Calculated properties

crystal & symmetry & system & method & remark & result \\
\hline
Ba$_2$Ge$_2$AsP$_3$ & C2 & +0.8% strain applied along the [001] axis & vdW-DF-C09 & - & strain energy 0.375 meV atom⁻¹; σ (uniaxial, tension positive) 0.580 GPa \\
PbGe$_4$O$_9$ & C2 & +2.4% strain applied along the [100] axis & r²SCAN & - & strain energy 2.745 meV atom⁻¹; σ (uniaxial, tension positive) 3.059 GPa \\
thorium iron silicide ThFe$_2$Si$_2$ & I4/mmm & -2.4% strain applied along the [100] axis & PET-OMat-S (machine-learned potential) & - & strain energy 5.756 meV atom⁻¹; σ (uniaxial, tension positive) -4.818 GPa \\
Ta$_2$BaAs$_2$O$_{11}$ & R-3m & +3% shear, axes [1-100] and [11-20] & GGA-PBEsol & - & strain energy 2.305 meV atom⁻¹; τ 1.615 GPa \\
GaAl2As3 & P3m1 & +3.6% biaxial strain in the (0001) plane & GFN1-xTB (tight binding) & - & strain energy 20.75 meV atom⁻¹; average in-plane normal stress (+ tensile, − compressive) 3.890 GPa \\
Heusler GaMnCo$_2$ & - & +2.4% isotropic strain within the (001) plane & PET-OMat-S (machine-learned potential) & - & strain energy 10.04 meV atom⁻¹; average in-plane normal stress (+ tensile, − compressive) 5.621 GPa \\
NaLiB2C2 & P-6m2 & +2% uniaxial strain along [0001] & CHGNet 0.3.0 (machine-learned potential) & - & strain energy 1.124 meV atom⁻¹; σ (uniaxial, tension positive) 2.324 GPa \\
SnGe$_2$C$_3$Si$_2$ & P1 & -2.4% isotropic strain within the (001) plane & GGA-PBEsol & - & strain energy 13.76 meV atom⁻¹; average in-plane normal stress (+ tensile, − compressive) -6.532 GPa \\
BaTl2O4 & Cmcm & +1.5% uniaxial strain along [001], other dimensions held & r²SCAN & - & strain energy 1.585 meV atom⁻¹; σ (uniaxial, tension positive) 2.502 GPa \\
intermetallic W$_5$Mo$_7$ & P2/m & (001) biaxial strain, ε$_∥$ = +2%, ε$_⊥$ = 0 & PET-OMat-S (machine-learned potential) & - & strain energy 23.12 meV atom⁻¹; average in-plane normal stress (+ tensile, − compressive) 11.08 GPa \\
C6H4ClNO & P21 & -1% biaxial strain in the (100) plane & rVV10 & - & strain energy 0.134 meV atom⁻¹; average in-plane normal stress (+ tensile, − compressive) -0.206 GPa \\
FeSi-type RuSi & P2$_1$3 & +1.5% isotropic strain within the (111) plane & GGA-PBEsol & - & strain energy 8.272 meV atom⁻¹; average in-plane normal stress (+ tensile, − compressive) 6.722 GPa \\
cesium barium lead telluride Cs$_2$BaPb$_2$Te$_4$ & C2/m & +3.6% shear, axes [001] and [010] & PET-OMat-S (machine-learned potential) & - & strain energy 0.885 meV atom⁻¹; τ 0.169 GPa \\
Cs$_2$GeCl$_5$Br & I4mm & -1.5% strain applied along the [001] axis & r²SCAN & - & strain energy 0.328 meV atom⁻¹; σ (uniaxial, tension positive) -0.175 GPa \\
intermetallic Pd$_9$NiAg$_2$ & P4/mmm & -2% isotropic strain within the (001) plane & r²SCAN & doubtful & strain energy 6.104 meV atom⁻¹; average in-plane normal stress (+ tensile, − compressive) -3.456 GPa \\
rock-salt YN & - & (111) biaxial strain, ε$_∥$ = -1.5%, ε$_⊥$ = 0 & WC & - & strain energy 9.060 meV atom⁻¹; average in-plane normal stress (+ tensile, − compressive) -6.843 GPa \\
SnPb$_5$S$_3$Te$_3$ & P3m1 & ε = +2.4% along [0001], all other strain components zero & PET-OMAD-S (machine-learned potential) & - & strain energy 2.926 meV atom⁻¹; σ (uniaxial, tension positive) 1.346 GPa \\
orthorhombic TaLaO$_4$ & - & +3% strain applied along the [100] axis & SevenNet-0+D3(BJ) (machine-learned potential) & - & strain energy 10.73 meV atom⁻¹; σ (uniaxial, tension positive) 8.317 GPa \\
Ag$_2$RuO$_2$F$_4$ & C2/m & -1% isotropic strain within the (010) plane & r²SCAN & - & strain energy 0.504 meV atom⁻¹; average in-plane normal stress (+ tensile, − compressive) -0.223 GPa \\
calcium silver antimonide CaAgSb & Pnma & +1% isotropic strain within the (001) plane & r2SCAN+D4+SOC & - & strain energy 1.384 meV atom⁻¹; average in-plane normal stress (+ tensile, − compressive) 0.876 GPa \\
ordered Ti$_{0.5}$Zr$_{0.5}$O$_2$ & C2/m & ε = +3% along [001], all other strain components zero & rigid-ion Morse (force field) & - & strain energy 9.207 meV atom⁻¹; σ (uniaxial, tension positive) 6.528 GPa \\
GaIn$_5$P$_4$Sb$_2$ & Cm & +0.8% isotropic strain within the (001) plane & PET-OMat-S (machine-learned potential) & - & strain energy 1.038 meV atom⁻¹; average in-plane normal stress (+ tensile, − compressive) 0.695 GPa \\
Ba3GeO & Pnma & +3.6% shear strain between [001] and [100] & PET-OMAD-S (machine-learned potential) & - & strain energy 2.756 meV atom⁻¹; τ 0.670 GPa \\
alpha-nitrogen (N) & - & +2.25% shear, axes [001] and [110] & PET-MAD-S 1.6+D3(BJ) (machine-learned potential) & - & strain energy -0.889 meV atom⁻¹; τ 0.001 GPa \\